Relaxed structures from a DFT study of an adlayer of CH3CH(CH2)CH3 on Al/Cu-terminated η2-CuAl(001) (axes b < c < a)

They can include metastable forms and reference structures, such as a clean host or a free molecule. Learned potentials proposed many of the starting structures, and made any amorphous part.

A slab (Al60C4Cu55H9), relaxed in rev-vdW-DF2 with the first 80 atoms held:
128
Lattice="11.861 0 0 -5.7262 10.3872 0 0 0 30" pbc="T T F"
Al 3.222 1.439 6
Cu 5.719 1.651 6.026
Al -0.295 3.516 6
Cu 2.202 3.728 6.026
Al 8.048 5.594 6
Cu -1.315 5.806 6.026
Al 4.531 7.671 6
Cu 7.028 7.883 6.026
Al 1.013 9.749 6
Cu 3.511 9.961 6.026
Al 8.217 1.863 6.053
Al 4.699 3.94 6.053
Al 1.182 6.018 6.053
Al -2.335 8.095 6.053
Al 6.008 10.173 6.053
Cu 1.074 1.818 7.314
Cu 9.417 3.895 7.314
Cu 5.9 5.973 7.314
Cu 2.382 8.05 7.314
Cu -1.135 10.128 7.314
Cu 10.333 1.429 7.399
Cu 6.815 3.507 7.399
Cu 3.298 5.584 7.399
Cu -0.219 7.662 7.399
Cu -3.737 9.739 7.399
Al 5.745 1.694 8.638
Al 2.228 3.772 8.638
Al -1.29 5.849 8.638
Al 7.054 7.926 8.638
Al 3.536 10.004 8.638
Al 2.954 0.985 8.86
Al -0.563 3.063 8.86
Al 7.78 5.14 8.86
Al 4.263 7.217 8.86
Al 0.745 9.295 8.86
Al 0.163 0.276 9.083
Al 8.507 2.353 9.083
Al 4.989 4.431 9.083
Al 1.472 6.508 9.083
Al -2.046 8.586 9.083
Cu 7.436 0.541 10.321
Cu 3.919 2.618 10.321
Cu 0.401 4.696 10.321
Cu -3.116 6.773 10.321
Cu 5.227 8.851 10.321
Cu 4.834 0.152 10.406
Cu 1.317 2.229 10.406
Cu -2.201 4.307 10.406
Cu 6.143 6.384 10.406
Cu 2.625 8.462 10.406
Al 9.552 0.107 11.668
Cu 0.189 0.319 11.694
Al 2.686 0.531 11.72
Al 6.035 2.185 11.668
Cu 8.532 2.397 11.694
Al -0.832 2.608 11.72
Al 2.517 4.262 11.668
Cu 5.015 4.474 11.694
Al 7.512 4.686 11.72
Al -1 6.34 11.668
Cu 1.497 6.551 11.694
Al 3.995 6.763 11.72
Al -4.518 8.417 11.668
Cu -2.02 8.629 11.694
Al 0.477 8.841 11.72
Cu 7.404 0.486 12.982
Cu 3.886 2.564 12.982
Cu 0.369 4.641 12.982
Cu -3.148 6.718 12.982
Cu 5.195 8.796 12.982
Cu 4.802 0.097 13.067
Cu 1.284 2.175 13.067
Cu -2.233 4.252 13.067
Cu 6.111 6.33 13.067
Cu 2.593 8.407 13.067
Al 0.214 0.362 14.305
Al 8.557 2.44 14.305
Al 5.04 4.517 14.305
Al 1.523 6.595 14.305
Al -1.995 8.672 14.305
Al 5.789 1.76 14.533
Al 2.268 3.838 14.537
Al -1.249 5.916 14.535
Al 7.094 8.002 14.525
Al 3.542 10.018 14.616
Al -0.529 3.119 14.748
Al 4.318 7.237 14.732
Al 0.734 9.352 14.732
Al 2.983 1.039 14.755
Al 7.813 5.192 14.757
Cu 10.264 1.303 16.035
Cu 6.735 3.375 16.069
Cu 3.213 5.453 16.072
Cu -0.292 7.524 16.072
Cu -3.816 9.608 16.07
Cu 7.72 0.97 16.169
Cu 4.184 3.058 16.18
Cu 0.674 5.152 16.195
Cu -2.855 7.218 16.176
Cu 5.463 9.303 16.161
Al 8.939 3.079 17.099
Al 5.413 5.164 17.114
Al 1.94 7.3 17.115
Al -1.609 9.312 17.111
Al 0.573 0.976 17.157
Cu 4.363 7.397 17.219
Cu 0.855 9.469 17.219
Cu 3.053 1.143 17.263
Al 5.547 1.316 17.317
Cu -0.466 3.226 17.252
Al 2.001 3.379 17.307
Cu 7.873 5.308 17.264
Al -1.513 5.473 17.311
Al 6.82 7.567 17.293
Al 3.386 9.743 17.662
H 11.594 0.252 19.106
C 9.465 0.086 19.507
H 9.041 1.107 19.487
C 10.914 0.118 19.999
H 5.377 8.329 19.975
H 3.116 9.899 20.218
H -0.874 2.257 20.413
C 5.598 9.18 20.64
C -0.661 1.303 20.922
H 6.672 9.161 20.881
H 0.391 1.317 21.248
H 5.035 9.026 21.576
H 10.562 1.249 21.819

A slab (Al60C4Cu55H9), relaxed in rev-vdW-DF2 with the first 80 atoms held:
128
Lattice="11.861 0 0 -5.7262 10.3872 0 0 0 30" pbc="T T F"
Al 3.222 1.439 6
Cu 5.719 1.651 6.026
Al -0.295 3.516 6
Cu 2.202 3.728 6.026
Al 8.048 5.594 6
Cu -1.315 5.806 6.026
Al 4.531 7.671 6
Cu 7.028 7.883 6.026
Al 1.013 9.749 6
Cu 3.511 9.961 6.026
Al 8.217 1.863 6.053
Al 4.699 3.94 6.053
Al 1.182 6.018 6.053
Al -2.335 8.095 6.053
Al 6.008 10.173 6.053
Cu 1.074 1.818 7.314
Cu 9.417 3.895 7.314
Cu 5.9 5.973 7.314
Cu 2.382 8.05 7.314
Cu -1.135 10.128 7.314
Cu 10.333 1.429 7.399
Cu 6.815 3.507 7.399
Cu 3.298 5.584 7.399
Cu -0.219 7.662 7.399
Cu -3.737 9.739 7.399
Al 5.745 1.694 8.638
Al 2.228 3.772 8.638
Al -1.29 5.849 8.638
Al 7.054 7.926 8.638
Al 3.536 10.004 8.638
Al 2.954 0.985 8.86
Al -0.563 3.063 8.86
Al 7.78 5.14 8.86
Al 4.263 7.217 8.86
Al 0.745 9.295 8.86
Al 0.163 0.276 9.083
Al 8.507 2.353 9.083
Al 4.989 4.431 9.083
Al 1.472 6.508 9.083
Al -2.046 8.586 9.083
Cu 7.436 0.541 10.321
Cu 3.919 2.618 10.321
Cu 0.401 4.696 10.321
Cu -3.116 6.773 10.321
Cu 5.227 8.851 10.321
Cu 4.834 0.152 10.406
Cu 1.317 2.229 10.406
Cu -2.201 4.307 10.406
Cu 6.143 6.384 10.406
Cu 2.625 8.462 10.406
Al 9.552 0.107 11.668
Cu 0.189 0.319 11.694
Al 2.686 0.531 11.72
Al 6.035 2.185 11.668
Cu 8.532 2.397 11.694
Al -0.832 2.608 11.72
Al 2.517 4.262 11.668
Cu 5.015 4.474 11.694
Al 7.512 4.686 11.72
Al -1 6.34 11.668
Cu 1.497 6.551 11.694
Al 3.995 6.763 11.72
Al -4.518 8.417 11.668
Cu -2.02 8.629 11.694
Al 0.477 8.841 11.72
Cu 7.404 0.486 12.982
Cu 3.886 2.564 12.982
Cu 0.369 4.641 12.982
Cu -3.148 6.718 12.982
Cu 5.195 8.796 12.982
Cu 4.802 0.097 13.067
Cu 1.284 2.175 13.067
Cu -2.233 4.252 13.067
Cu 6.111 6.33 13.067
Cu 2.593 8.407 13.067
Al 0.214 0.362 14.305
Al 8.557 2.44 14.305
Al 5.04 4.517 14.305
Al 1.523 6.595 14.305
Al -1.995 8.672 14.305
Al 5.789 1.76 14.533
Al 2.268 3.838 14.536
Al -1.249 5.916 14.535
Al 7.094 8.002 14.525
Al 3.542 10.018 14.615
Al -0.529 3.119 14.748
Al 4.318 7.237 14.732
Al 0.734 9.352 14.733
Al 2.982 1.039 14.755
Al 7.813 5.192 14.757
Cu 10.264 1.303 16.034
Cu 6.735 3.376 16.069
Cu 3.213 5.453 16.072
Cu -0.292 7.524 16.072
Cu -3.817 9.608 16.07
Cu 7.72 0.97 16.169
Cu 4.183 3.057 16.18
Cu 0.674 5.152 16.195
Cu -2.856 7.219 16.176
Cu 5.463 9.303 16.16
Al 8.939 3.079 17.098
Al 5.413 5.164 17.114
Al 1.94 7.301 17.114
Al -1.609 9.312 17.111
Al 0.571 0.974 17.16
Cu 4.363 7.397 17.218
Cu 0.855 9.47 17.22
Cu 3.052 1.143 17.263
Al 5.547 1.316 17.317
Cu -0.467 3.226 17.251
Al 2 3.378 17.307
Cu 7.872 5.308 17.264
Al -1.514 5.473 17.311
Al 6.82 7.568 17.293
Al 3.387 9.746 17.661
H 11.596 0.253 19.102
C 9.468 0.087 19.506
H 9.042 1.107 19.491
C 10.916 0.118 19.997
H 5.381 8.33 19.97
H 3.119 9.896 20.215
H -0.871 2.257 20.411
C 5.602 9.18 20.636
C -0.655 1.303 20.92
H 6.677 9.162 20.876
H 0.398 1.317 21.241
H 5.04 9.024 21.571
H 10.571 1.248 21.819

A slab (Al60C4Cu55H9), relaxed in rev-vdW-DF2 with the first 80 atoms held:
128
Lattice="11.861 0 0 -5.7262 10.3872 0 0 0 30" pbc="T T F"
Al 3.222 1.439 6
Cu 5.719 1.651 6.026
Al -0.295 3.516 6
Cu 2.202 3.728 6.026
Al 8.048 5.594 6
Cu -1.315 5.806 6.026
Al 4.531 7.671 6
Cu 7.028 7.883 6.026
Al 1.013 9.749 6
Cu 3.511 9.961 6.026
Al 8.217 1.863 6.053
Al 4.699 3.94 6.053
Al 1.182 6.018 6.053
Al -2.335 8.095 6.053
Al 6.008 10.173 6.053
Cu 1.074 1.818 7.314
Cu 9.417 3.895 7.314
Cu 5.9 5.973 7.314
Cu 2.382 8.05 7.314
Cu -1.135 10.128 7.314
Cu 10.333 1.429 7.399
Cu 6.815 3.507 7.399
Cu 3.298 5.584 7.399
Cu -0.219 7.662 7.399
Cu -3.737 9.739 7.399
Al 5.745 1.694 8.638
Al 2.228 3.772 8.638
Al -1.29 5.849 8.638
Al 7.054 7.926 8.638
Al 3.536 10.004 8.638
Al 2.954 0.985 8.86
Al -0.563 3.063 8.86
Al 7.78 5.14 8.86
Al 4.263 7.217 8.86
Al 0.745 9.295 8.86
Al 0.163 0.276 9.083
Al 8.507 2.353 9.083
Al 4.989 4.431 9.083
Al 1.472 6.508 9.083
Al -2.046 8.586 9.083
Cu 7.436 0.541 10.321
Cu 3.919 2.618 10.321
Cu 0.401 4.696 10.321
Cu -3.116 6.773 10.321
Cu 5.227 8.851 10.321
Cu 4.834 0.152 10.406
Cu 1.317 2.229 10.406
Cu -2.201 4.307 10.406
Cu 6.143 6.384 10.406
Cu 2.625 8.462 10.406
Al 9.552 0.107 11.668
Cu 0.189 0.319 11.694
Al 2.686 0.531 11.72
Al 6.035 2.185 11.668
Cu 8.532 2.397 11.694
Al -0.832 2.608 11.72
Al 2.517 4.262 11.668
Cu 5.015 4.474 11.694
Al 7.512 4.686 11.72
Al -1 6.34 11.668
Cu 1.497 6.551 11.694
Al 3.995 6.763 11.72
Al -4.518 8.417 11.668
Cu -2.02 8.629 11.694
Al 0.477 8.841 11.72
Cu 7.404 0.486 12.982
Cu 3.886 2.564 12.982
Cu 0.369 4.641 12.982
Cu -3.148 6.718 12.982
Cu 5.195 8.796 12.982
Cu 4.802 0.097 13.067
Cu 1.284 2.175 13.067
Cu -2.233 4.252 13.067
Cu 6.111 6.33 13.067
Cu 2.593 8.407 13.067
Al 0.214 0.362 14.305
Al 8.557 2.44 14.305
Al 5.04 4.517 14.305
Al 1.523 6.595 14.305
Al -1.995 8.672 14.305
Al 2.273 3.837 14.533
Al -1.249 5.915 14.537
Al 7.094 7.993 14.534
Al 3.575 10.082 14.524
Al 5.752 1.707 14.622
Al 2.945 1.041 14.726
Al 0.805 9.315 14.733
Al -0.533 3.117 14.755
Al 7.813 5.196 14.752
Al 4.294 7.272 14.756
Cu 6.744 3.381 16.047
Cu 10.254 1.3 16.069
Cu 3.22 5.455 16.066
Cu -0.302 7.533 16.071
Cu -3.813 9.602 16.069
Cu 7.674 1.006 16.185
Cu 4.209 3.05 16.178
Cu 0.668 5.138 16.179
Cu -2.844 7.233 16.193
Cu 5.487 9.296 16.172
Al 0.597 1.005 17.112
Al 8.934 3.084 17.116
Al 5.42 5.157 17.108
Al 1.896 7.242 17.113
Al -1.576 9.386 17.102
Cu 3.056 1.162 17.203
Cu 0.845 9.48 17.224
Cu -0.459 3.227 17.263
Al 2.033 3.399 17.316
Cu 7.879 5.311 17.257
Al -1.509 5.473 17.314
Cu 4.356 7.385 17.262
Al 6.829 7.554 17.31
Al 3.305 9.64 17.29
Al 5.605 1.444 17.692
H 8.393 1.557 19.37
H 5.678 3.223 19.512
C 5.621 2.12 19.595
H 4.593 1.899 19.942
H 1.078 9.959 19.93
H 8.135 3.139 20.168
C 8.06 2.048 20.305
C 6.629 1.626 20.643
C 6.535 0.114 20.855
H 8.771 1.755 21.093
H -0.214 10.2 21.129
H 6.372 2.109 21.608
H 1.491 10.163 21.651

A slab (Al60C4Cu55H9), relaxed in rev-vdW-DF2 with the first 80 atoms held:
128
Lattice="11.861 0 0 -5.7262 10.3872 0 0 0 30" pbc="T T F"
Al 3.222 1.439 6
Cu 5.719 1.651 6.026
Al -0.295 3.516 6
Cu 2.202 3.728 6.026
Al 8.048 5.594 6
Cu -1.315 5.806 6.026
Al 4.531 7.671 6
Cu 7.028 7.883 6.026
Al 1.013 9.749 6
Cu 3.511 9.961 6.026
Al 8.217 1.863 6.053
Al 4.699 3.94 6.053
Al 1.182 6.018 6.053
Al -2.335 8.095 6.053
Al 6.008 10.173 6.053
Cu 1.074 1.818 7.314
Cu 9.417 3.895 7.314
Cu 5.9 5.973 7.314
Cu 2.382 8.05 7.314
Cu -1.135 10.128 7.314
Cu 10.333 1.429 7.399
Cu 6.815 3.507 7.399
Cu 3.298 5.584 7.399
Cu -0.219 7.662 7.399
Cu -3.737 9.739 7.399
Al 5.745 1.694 8.638
Al 2.228 3.772 8.638
Al -1.29 5.849 8.638
Al 7.054 7.926 8.638
Al 3.536 10.004 8.638
Al 2.954 0.985 8.86
Al -0.563 3.063 8.86
Al 7.78 5.14 8.86
Al 4.263 7.217 8.86
Al 0.745 9.295 8.86
Al 0.163 0.276 9.083
Al 8.507 2.353 9.083
Al 4.989 4.431 9.083
Al 1.472 6.508 9.083
Al -2.046 8.586 9.083
Cu 7.436 0.541 10.321
Cu 3.919 2.618 10.321
Cu 0.401 4.696 10.321
Cu -3.116 6.773 10.321
Cu 5.227 8.851 10.321
Cu 4.834 0.152 10.406
Cu 1.317 2.229 10.406
Cu -2.201 4.307 10.406
Cu 6.143 6.384 10.406
Cu 2.625 8.462 10.406
Al 9.552 0.107 11.668
Cu 0.189 0.319 11.694
Al 2.686 0.531 11.72
Al 6.035 2.185 11.668
Cu 8.532 2.397 11.694
Al -0.832 2.608 11.72
Al 2.517 4.262 11.668
Cu 5.015 4.474 11.694
Al 7.512 4.686 11.72
Al -1 6.34 11.668
Cu 1.497 6.551 11.694
Al 3.995 6.763 11.72
Al -4.518 8.417 11.668
Cu -2.02 8.629 11.694
Al 0.477 8.841 11.72
Cu 7.404 0.486 12.982
Cu 3.886 2.564 12.982
Cu 0.369 4.641 12.982
Cu -3.148 6.718 12.982
Cu 5.195 8.796 12.982
Cu 4.802 0.097 13.067
Cu 1.284 2.175 13.067
Cu -2.233 4.252 13.067
Cu 6.111 6.33 13.067
Cu 2.593 8.407 13.067
Al 0.214 0.362 14.305
Al 8.557 2.44 14.305
Al 5.04 4.517 14.305
Al 1.523 6.595 14.305
Al -1.995 8.672 14.305
Al 5.783 1.772 14.525
Al -1.244 5.915 14.533
Al 7.094 7.993 14.537
Al 3.576 10.071 14.534
Al 2.235 3.784 14.622
Al 3.014 1.005 14.734
Al -0.573 3.118 14.726
Al 7.811 5.194 14.755
Al 4.296 7.274 14.751
Al 0.777 9.349 14.756
Cu 3.226 5.459 16.047
Cu 10.256 1.292 16.069
Cu 6.736 3.377 16.069
Cu -0.298 7.532 16.066
Cu -3.82 9.611 16.071
Cu 7.696 0.987 16.172
Cu 4.157 3.084 16.185
Cu 0.691 5.127 16.178
Cu -2.849 7.216 16.179
Cu 5.5 9.311 16.193
Al 0.633 1.077 17.101
Al 8.941 3.083 17.112
Al 5.417 5.162 17.115
Al 1.902 7.234 17.108
Al -1.621 9.319 17.113
Cu 3.054 1.171 17.225
Cu -0.461 3.24 17.203
Al 5.514 1.331 17.291
Cu 7.885 5.304 17.263
Al -1.485 5.477 17.317
Cu 4.362 7.389 17.257
Al 6.835 7.55 17.314
Cu 0.838 9.463 17.262
Al 3.312 9.631 17.31
Al 2.088 3.522 17.693
H 4.876 3.632 19.375
H 2.166 5.304 19.509
C 2.104 4.201 19.595
H 3.279 1.648 19.934
H 1.074 3.985 19.939
H 4.62 5.213 20.175
C 4.541 4.122 20.309
C 3.108 3.704 20.645
C 3.009 2.192 20.858
H 1.985 1.894 21.13
H 5.25 3.826 21.1
H 2.85 4.187 21.609
H 3.689 1.852 21.655

A slab (Al60C4Cu55H9), relaxed in rev-vdW-DF2 with the first 80 atoms held:
128
Lattice="11.861 0 0 -5.7262 10.3872 0 0 0 30" pbc="T T F"
Al 3.222 1.439 6
Cu 5.719 1.651 6.026
Al -0.295 3.516 6
Cu 2.202 3.728 6.026
Al 8.048 5.594 6
Cu -1.315 5.806 6.026
Al 4.531 7.671 6
Cu 7.028 7.883 6.026
Al 1.013 9.749 6
Cu 3.511 9.961 6.026
Al 8.217 1.863 6.053
Al 4.699 3.94 6.053
Al 1.182 6.018 6.053
Al -2.335 8.095 6.053
Al 6.008 10.173 6.053
Cu 1.074 1.818 7.314
Cu 9.417 3.895 7.314
Cu 5.9 5.973 7.314
Cu 2.382 8.05 7.314
Cu -1.135 10.128 7.314
Cu 10.333 1.429 7.399
Cu 6.815 3.507 7.399
Cu 3.298 5.584 7.399
Cu -0.219 7.662 7.399
Cu -3.737 9.739 7.399
Al 5.745 1.694 8.638
Al 2.228 3.772 8.638
Al -1.29 5.849 8.638
Al 7.054 7.926 8.638
Al 3.536 10.004 8.638
Al 2.954 0.985 8.86
Al -0.563 3.063 8.86
Al 7.78 5.14 8.86
Al 4.263 7.217 8.86
Al 0.745 9.295 8.86
Al 0.163 0.276 9.083
Al 8.507 2.353 9.083
Al 4.989 4.431 9.083
Al 1.472 6.508 9.083
Al -2.046 8.586 9.083
Cu 7.436 0.541 10.321
Cu 3.919 2.618 10.321
Cu 0.401 4.696 10.321
Cu -3.116 6.773 10.321
Cu 5.227 8.851 10.321
Cu 4.834 0.152 10.406
Cu 1.317 2.229 10.406
Cu -2.201 4.307 10.406
Cu 6.143 6.384 10.406
Cu 2.625 8.462 10.406
Al 9.552 0.107 11.668
Cu 0.189 0.319 11.694
Al 2.686 0.531 11.72
Al 6.035 2.185 11.668
Cu 8.532 2.397 11.694
Al -0.832 2.608 11.72
Al 2.517 4.262 11.668
Cu 5.015 4.474 11.694
Al 7.512 4.686 11.72
Al -1 6.34 11.668
Cu 1.497 6.551 11.694
Al 3.995 6.763 11.72
Al -4.518 8.417 11.668
Cu -2.02 8.629 11.694
Al 0.477 8.841 11.72
Cu 7.404 0.486 12.982
Cu 3.886 2.564 12.982
Cu 0.369 4.641 12.982
Cu -3.148 6.718 12.982
Cu 5.195 8.796 12.982
Cu 4.802 0.097 13.067
Cu 1.284 2.175 13.067
Cu -2.233 4.252 13.067
Cu 6.111 6.33 13.067
Cu 2.593 8.407 13.067
Al 0.214 0.362 14.305
Al 8.557 2.44 14.305
Al 5.04 4.517 14.305
Al 1.523 6.595 14.305
Al -1.995 8.672 14.305
Al 5.787 1.755 14.53
Al 2.28 3.848 14.521
Al -1.251 5.93 14.522
Al 7.087 7.992 14.527
Al 3.574 10.069 14.528
Al 4.285 7.259 14.746
Al 0.772 9.334 14.745
Al 2.981 1.037 14.757
Al -0.533 3.105 14.75
Al 7.804 5.19 14.753
Cu 10.245 1.285 16.073
Cu 6.731 3.368 16.069
Cu 0.644 5.112 16.116
Cu 3.172 5.474 16.084
Cu -0.256 7.496 16.082
Cu -3.822 9.597 16.065
Cu 7.697 0.97 16.177
Cu 4.173 3.051 16.17
Cu -2.86 7.203 16.167
Cu 5.474 9.283 16.171
Al 0.58 0.984 17.122
Al 8.928 3.068 17.13
Al 5.383 5.135 17.119
Al -1.62 9.276 17.098
Cu 4.337 7.349 17.237
Cu 0.826 9.425 17.234
Al 3.244 9.508 17.247
Cu 3.045 1.131 17.261
Al 5.518 1.292 17.297
Cu -0.475 3.214 17.257
Al 1.991 3.386 17.279
Cu 7.865 5.293 17.259
Al -1.508 5.471 17.302
Al 6.812 7.532 17.296
Al 1.783 7.038 17.626
H -0.676 6.222 19.184
C 1.459 6.423 19.521
H 1.864 5.395 19.574
H -0.171 8.612 19.784
C 0.024 6.453 20.047
H 2.105 7.037 20.177
C -0.377 7.839 20.544
H -0.049 4.371 20.686
H -1.446 7.885 20.804
C -0.253 5.373 21.094
H -1.3 5.4 21.435
H 0.205 8.099 21.443
H 0.398 5.52 21.971

A slab (Al60C8Cu55H18), relaxed in rev-vdW-DF2 with the first 80 atoms held:
141
Lattice="11.861 0 0 -5.7262 10.3872 0 0 0 30" pbc="T T F"
Al 3.222 1.439 6
Cu 5.719 1.651 6.026
Al -0.295 3.516 6
Cu 2.202 3.728 6.026
Al 8.048 5.594 6
Cu -1.315 5.806 6.026
Al 4.531 7.671 6
Cu 7.028 7.883 6.026
Al 1.013 9.749 6
Cu 3.511 9.961 6.026
Al 8.217 1.863 6.053
Al 4.699 3.94 6.053
Al 1.182 6.018 6.053
Al -2.335 8.095 6.053
Al 6.008 10.173 6.053
Cu 1.074 1.818 7.314
Cu 9.417 3.895 7.314
Cu 5.9 5.973 7.314
Cu 2.382 8.05 7.314
Cu -1.135 10.128 7.314
Cu 10.333 1.429 7.399
Cu 6.815 3.507 7.399
Cu 3.298 5.584 7.399
Cu -0.219 7.662 7.399
Cu -3.737 9.739 7.399
Al 5.745 1.694 8.638
Al 2.228 3.772 8.638
Al -1.29 5.849 8.638
Al 7.054 7.926 8.638
Al 3.536 10.004 8.638
Al 2.954 0.985 8.86
Al -0.563 3.063 8.86
Al 7.78 5.14 8.86
Al 4.263 7.217 8.86
Al 0.745 9.295 8.86
Al 0.163 0.276 9.083
Al 8.507 2.353 9.083
Al 4.989 4.431 9.083
Al 1.472 6.508 9.083
Al -2.046 8.586 9.083
Cu 7.436 0.541 10.321
Cu 3.919 2.618 10.321
Cu 0.401 4.696 10.321
Cu -3.116 6.773 10.321
Cu 5.227 8.851 10.321
Cu 4.834 0.152 10.406
Cu 1.317 2.229 10.406
Cu -2.201 4.307 10.406
Cu 6.143 6.384 10.406
Cu 2.625 8.462 10.406
Al 9.552 0.107 11.668
Cu 0.189 0.319 11.694
Al 2.686 0.531 11.72
Al 6.035 2.185 11.668
Cu 8.532 2.397 11.694
Al -0.832 2.608 11.72
Al 2.517 4.262 11.668
Cu 5.015 4.474 11.694
Al 7.512 4.686 11.72
Al -1 6.34 11.668
Cu 1.497 6.551 11.694
Al 3.995 6.763 11.72
Al -4.518 8.417 11.668
Cu -2.02 8.629 11.694
Al 0.477 8.841 11.72
Cu 7.404 0.486 12.982
Cu 3.886 2.564 12.982
Cu 0.369 4.641 12.982
Cu -3.148 6.718 12.982
Cu 5.195 8.796 12.982
Cu 4.802 0.097 13.067
Cu 1.284 2.175 13.067
Cu -2.233 4.252 13.067
Cu 6.111 6.33 13.067
Cu 2.593 8.407 13.067
Al 0.214 0.362 14.305
Al 8.557 2.44 14.305
Al 5.04 4.517 14.305
Al 1.523 6.595 14.305
Al -1.995 8.672 14.305
Al -1.243 5.924 14.525
Al 7.096 7.998 14.532
Al 3.577 10.083 14.524
Al 5.744 1.71 14.627
Al 2.247 3.774 14.624
Al 2.965 0.999 14.69
Al -0.571 3.119 14.728
Al 4.297 7.276 14.746
Al 0.803 9.315 14.728
Al 7.811 5.198 14.751
Cu 6.748 3.381 16.045
Cu 3.222 5.467 16.031
Cu 10.262 1.295 16.068
Cu -0.301 7.536 16.068
Cu -3.818 9.61 16.065
Cu 7.672 1.003 16.177
Cu 4.196 3.076 16.184
Cu 0.686 5.12 16.151
Cu -2.843 7.236 16.189
Cu 5.497 9.311 16.186
Al 0.644 1.076 17.103
Al 8.943 3.081 17.107
Al 5.418 5.158 17.092
Al 1.881 7.21 17.147
Al -1.579 9.407 17.084
Cu 3.065 1.194 17.153
Cu -0.448 3.239 17.215
Cu 4.356 7.385 17.248
Cu 0.842 9.475 17.219
Cu 7.887 5.31 17.255
Al -1.489 5.475 17.289
Al 6.832 7.553 17.306
Al 3.298 9.626 17.278
Al 5.599 1.467 17.699
Al 2.104 3.533 17.669
H 1.579 6.148 19.076
H 8.433 1.405 19.367
C 2.501 4.229 19.519
H 3.597 4.374 19.53
C 5.692 2.082 19.619
H 5.824 3.181 19.572
H -0.184 4.576 19.947
H 1.037 9.847 19.855
H 4.655 1.921 19.974
C 1.793 5.505 19.982
H 8.252 2.951 20.246
H 2.298 3.411 20.236
C 8.123 1.859 20.326
H 3.602 6.648 20.403
C 6.672 1.493 20.646
C 0.433 5.207 20.609
H -0.126 6.131 20.827
C 0.779 10.366 20.797
C 2.662 6.363 20.904
H -0.261 10.101 21.046
H 8.818 1.492 21.099
H 2.141 7.286 21.206
H 6.436 1.945 21.63
H 0.568 4.659 21.556
H 1.435 9.966 21.587
H 2.922 5.799 21.814

A slab (Al60C8Cu55H18), relaxed in rev-vdW-DF2 with the first 80 atoms held:
141
Lattice="11.861 0 0 -5.7262 10.3872 0 0 0 30" pbc="T T F"
Al 3.222 1.439 6
Cu 5.719 1.651 6.026
Al -0.295 3.516 6
Cu 2.202 3.728 6.026
Al 8.048 5.594 6
Cu -1.315 5.806 6.026
Al 4.531 7.671 6
Cu 7.028 7.883 6.026
Al 1.013 9.749 6
Cu 3.511 9.961 6.026
Al 8.217 1.863 6.053
Al 4.699 3.94 6.053
Al 1.182 6.018 6.053
Al -2.335 8.095 6.053
Al 6.008 10.173 6.053
Cu 1.074 1.818 7.314
Cu 9.417 3.895 7.314
Cu 5.9 5.973 7.314
Cu 2.382 8.05 7.314
Cu -1.135 10.128 7.314
Cu 10.333 1.429 7.399
Cu 6.815 3.507 7.399
Cu 3.298 5.584 7.399
Cu -0.219 7.662 7.399
Cu -3.737 9.739 7.399
Al 5.745 1.694 8.638
Al 2.228 3.772 8.638
Al -1.29 5.849 8.638
Al 7.054 7.926 8.638
Al 3.536 10.004 8.638
Al 2.954 0.985 8.86
Al -0.563 3.063 8.86
Al 7.78 5.14 8.86
Al 4.263 7.217 8.86
Al 0.745 9.295 8.86
Al 0.163 0.276 9.083
Al 8.507 2.353 9.083
Al 4.989 4.431 9.083
Al 1.472 6.508 9.083
Al -2.046 8.586 9.083
Cu 7.436 0.541 10.321
Cu 3.919 2.618 10.321
Cu 0.401 4.696 10.321
Cu -3.116 6.773 10.321
Cu 5.227 8.851 10.321
Cu 4.834 0.152 10.406
Cu 1.317 2.229 10.406
Cu -2.201 4.307 10.406
Cu 6.143 6.384 10.406
Cu 2.625 8.462 10.406
Al 9.552 0.107 11.668
Cu 0.189 0.319 11.694
Al 2.686 0.531 11.72
Al 6.035 2.185 11.668
Cu 8.532 2.397 11.694
Al -0.832 2.608 11.72
Al 2.517 4.262 11.668
Cu 5.015 4.474 11.694
Al 7.512 4.686 11.72
Al -1 6.34 11.668
Cu 1.497 6.551 11.694
Al 3.995 6.763 11.72
Al -4.518 8.417 11.668
Cu -2.02 8.629 11.694
Al 0.477 8.841 11.72
Cu 7.404 0.486 12.982
Cu 3.886 2.564 12.982
Cu 0.369 4.641 12.982
Cu -3.148 6.718 12.982
Cu 5.195 8.796 12.982
Cu 4.802 0.097 13.067
Cu 1.284 2.175 13.067
Cu -2.233 4.252 13.067
Cu 6.111 6.33 13.067
Cu 2.593 8.407 13.067
Al 0.214 0.362 14.305
Al 8.557 2.44 14.305
Al 5.04 4.517 14.305
Al 1.523 6.595 14.305
Al -1.995 8.672 14.305
Al 5.786 1.771 14.526
Al -1.248 5.92 14.531
Al 3.583 10.077 14.526
Al 2.232 3.783 14.622
Al 7.061 7.935 14.622
Al 3.009 1.006 14.718
Al -0.574 3.116 14.727
Al 7.832 5.157 14.727
Al 4.254 7.276 14.718
Al 0.776 9.347 14.754
Cu 3.233 5.454 16.032
Cu -3.819 9.619 16.032
Cu 10.263 1.292 16.068
Cu 6.729 3.379 16.068
Cu -0.296 7.531 16.064
Cu 7.699 0.986 16.171
Cu 4.162 3.085 16.172
Cu 0.681 5.126 16.169
Cu -2.875 7.226 16.169
Cu 5.519 9.29 16.172
Al 0.618 1.039 17.148
Al 8.941 3.089 17.099
Al 5.438 5.197 17.148
Al 1.913 7.232 17.093
Al -1.625 9.322 17.093
Cu 3.052 1.166 17.2
Cu -0.456 3.235 17.215
Cu 7.879 5.317 17.215
Cu 4.374 7.39 17.2
Al 5.513 1.336 17.293
Al -1.502 5.49 17.317
Cu 0.844 9.462 17.26
Al 3.334 9.628 17.293
Al 2.071 3.501 17.667
Al 6.892 7.659 17.667
H 4.542 4.449 19.102
H -5.331 10.28 19.102
C 2.423 4.222 19.515
H 1.974 5.233 19.506
C -4.507 8.315 19.515
H -3.405 8.41 19.506
H 4.143 2.12 19.938
H 4.684 8.803 19.94
C 3.876 4.285 19.997
C -5.153 9.618 19.997
H 1.818 3.628 20.226
H 7.126 7.498 20.225
H 2.438 0.269 20.437
H 3.886 6.419 20.438
C 4.325 2.965 20.621
C 5.336 9.374 20.622
C 1.484 0.029 20.932
H 5.397 2.98 20.874
C 4.134 5.467 20.933
H 4.83 10.321 20.871
H 1.013 0.976 21.244
H 5.19 5.51 21.247
H 3.757 2.771 21.547
H 5.441 8.788 21.549
H 3.509 5.382 21.837
H -4.016 9.829 21.837
